crystal & symmetry & case & theory & result & observed \\
\hline
InLa$_{6}$Sn$_{2}$ & #189 & - & r²SCAN & cell parameter a 8.758 Å; c-axis length 4.601 Å; mass density 6.442 g/cm³; mean nearest-neighbor separation 3.325 Å; closest atom–atom distance 3.228 Å & - \\
IrNi & R-3m & Au substituting for Ni, 1 in 16 & r²SCAN & cell parameter a 2.660 Å; c-axis length 12.49 Å; mean dopant-site bond length (CN = 12) 2.687 Å; change in cell volume per atom 1.610 % & - \\
rock-salt NaBr & Fm-3m & - & PBEsol & cell parameter a 5.934 Å; mass density 3.270 g/cm³; mean nearest-neighbor separation 2.967 Å; mean separation ⟨d⟩ between bromine and its 6 closest neighbors 2.967 Å & a = 5.96 Å (rock-salt (B1), 298 K), density 3.21 g/cm³ (NaCl type) \\
Al$_{3}$RhRu$_{3}$Ti & #99 & $\mathrm{Mo_{Ti}}$, 1 of 4 replaced & r²SCAN & cell parameter a 3.023 Å; c-axis length 11.95 Å; mean dopant-site bond length (CN = 14) 2.800 Å; change in cell volume per atom 0.418 % & - \\
Ag2CuAl4 & Imm2 & - & r²SCAN & cell parameter a 2.815 Å; length of lattice vector b 3.862 Å; c-axis length 19.96 Å; mass density 5.924 g/cm³; mean nearest-neighbor separation 2.718 Å; closest atom–atom distance 2.651 Å & - \\
La2SnGe2 & P4/mbm & - & r²SCAN & cell parameter a 7.687 Å; c-axis length 4.496 Å & - \\
F$_{5}$LiTl$_{4}$ & #87 & $\mathrm{S_{F}}$ (2-fold site), 1 of 15 replaced & PBEsol & cell parameter a 9.115 Å; c-axis length 4.324 Å; mean dopant-site bond length (CN = 2) 2.426 Å; change in cell volume per atom 1.471 % & - \\
La$_{6}$P$_{2}$S$_{3}$Si & #12 & - & r²SCAN & cell parameter a 18.55 Å; length of lattice vector b 4.265 Å; c-axis length 8.507 Å & - \\
BiSbSrZn & #139 & - & r²SCAN & cell parameter a 4.510 Å; c-axis length 22.86 Å; mass density 6.909 g/cm³; mean nearest-neighbor separation 3.049 Å; closest atom–atom distance 2.773 Å & - \\
B$_{2}$LaOs$_{2}$ & #70 & $\mathrm{Ga_{B}}$, 1 of 12 replaced & r²SCAN & cell parameter a 6.618 Å; length of lattice vector b 9.265 Å; c-axis length 10.33 Å; mean dopant-site bond length (CN = 4) 2.390 Å; change in cell volume per atom 2.929 % & - \\
Bi2Te3-type In$_{2}$Te$_{3}$ & #166 & $\mathrm{Sb_{Te}}$ (6-fold site), 1 of 21 replaced & r2SCAN+D3(BJ) & cell parameter a 4.278 Å; c-axis length 28.84 Å; mean dopant-site bond length (CN = 6) 3.084 Å; change in cell volume per atom -1.208 % & - \\
Al$_{5}$Ir$_{4}$Ta & #123 & $\mathrm{In_{Al}}$ (site 2 of 3), 1 of 20 replaced & r²SCAN & cell parameter a 2.963 Å; c-axis length 16.17 Å; mean dopant-site bond length (CN = 13) 2.886 Å; change in cell volume per atom 1.186 % & - \\
NaHgBiF6 & P3 & - & HSE06 & cell parameter a 6.079 Å; c-axis length 3.718 Å & - \\
ordered ZnS$_{0.75}$Se$_{0.25}$ & #8 & - & HSE06 & cell parameter a 26.28 Å; length of lattice vector b 3.883 Å; c-axis length 6.726 Å & - \\
ilmenite MgO$_{3}$Ti & - & $\mathrm{Ag_{Ti}}$, 1 of 8 replaced & r²SCAN & cell parameter a 5.078 Å; c-axis length 13.91 Å; mean dopant-site bond length (CN = 6) 2.088 Å; change in cell volume per atom 1.195 % & - \\
Cu$_{5}$Sc$_{6}$Zn & #65 & - & r²SCAN & cell parameter a 4.598 Å; length of lattice vector b 13.79 Å; c-axis length 6.510 Å; mass density 5.252 g/cm³; mean nearest-neighbor separation 2.793 Å; closest atom–atom distance 2.788 Å & - \\